Computed values

Boltzmann equation in r²SCAN, with Sc's mass set to 114.8 run on Sc2(CN2)3 (R-3c), temperature: 300, mass of: Sc, mass: 114.8 finished: mean lattice thermal conductivity at 300 K by the Boltzmann equation in r2SCAN, with one element's mass changed = 4.39 W/(m K), lattice thermal conductivity in its best direction at 300 K by the Boltzmann equation in r2SCAN, with one element's mass changed = 6.03 W/(m K), lattice thermal conductivity in its worst direction at 300 K by the Boltzmann equation in r2SCAN, with one element's mass changed = 3.57 W/(m K), ratio of the best direction's lattice thermal conductivity to the worst's at 300 K by the Boltzmann equation in r2SCAN, with one element's mass changed = 1.69, mean lattice thermal conductivity with one isotope of each element at 300 K by the Boltzmann equation in r2SCAN, with one element's mass changed = 4.39 W/(m K), mean width of the phonons, as a share of their frequency, at 300 K by the Boltzmann equation in r2SCAN, with one element's mass changed = 2.36 %
r2SCAN run on Aurivillius-phase BaBi2Ta2O9(103) surface (I4/mmm) finished: surface energy = 0.99 J/m²
r²SCAN+U run on triclinic YMo16O44 (P1) finished: volume = 15.6 Å³ per atom
r²SCAN+rVV10 run on tetragonal CuInGeSe4 (I-4) finished: density = 5.35 g/cm³, energy above competing phases = -4 meV/atom, cohesive energy = 3.54 eV/atom
r²SCAN+rVV10 run on orthorhombic Li4Pt3Zn2 (Cccm) finished: density = 10.48 g/cm³, energy above competing phases = 28 meV/atom, cohesive energy = 3.67 eV/atom, states at Fermi level = 0.29 per eV per atom
r²SCAN+rVV10 run on tetragonal Ni7InAs2(103) surface (I4/mmm), nonmagnetic calculation finished: work function = 4.48 eV
derived from Eliashberg theory (on r²SCAN's linear response, with PBEsol's spin-orbit correction) run on tetragonal La5SbTe4 (I4/m), spin-orbit: if heavy finished: depairing current density without defects = 0.00 MA/cm²
r²SCAN, harmonic run on orthorhombic Ca3ZnGe3 (Imm2) finished: lowest optical phonon at Γ (negative if imaginary) by r2SCAN = 63 cm⁻¹, highest phonon at Γ without the LO shift by r2SCAN = 262 cm⁻¹, lowest phonon among the waves that double the cell (negative if imaginary) by r2SCAN = 38 cm⁻¹, most imaginary phonon (negative, or 0 if there is none) by r2SCAN = 0 cm⁻¹, top of the phonon spectrum by r2SCAN = 264 cm⁻¹, mean phonon frequency by r2SCAN = 149 cm⁻¹
r2SCAN run on monoclinic Ti8CN2 (C2/m) finished: calculated band gap = 0.00 eV
r²SCAN+U run on ScV2O6 (P1) finished: formation energy = -2.78 eV per atom
r2SCAN run on orthorhombic Nb2C (Pbcn) finished: density = 7.80 g/cm³, energy above competing phases = 17 meV/atom, cohesive energy = 7.40 eV/atom, states at Fermi level = 0.38 per eV per atom; vs observed: Nb2C (hexagonal, P63/mmc): cohesive energy = 8.1 eV per atom (atomization energy from thermochemical data at 298 K); Nb2C (β, hexagonal): density = 7.85 g/cm³ (X-ray density)
r²SCAN+rVV10 run on HgSn3SbP (P21/m) finished: ratio of the second-greatest to the greatest of the three principal plasma energies = 0.98, share of sunlight that a flat surface absorbs = 35 %, transmittance of daylight through a film 200 nm thick = 0.00 %, plasmonic quality −ε1/ε2 at 555 nm = 0.32, reflectance at 555 nm = 66 %, contrast of the reflectance between polarisations at 555 nm = 16 points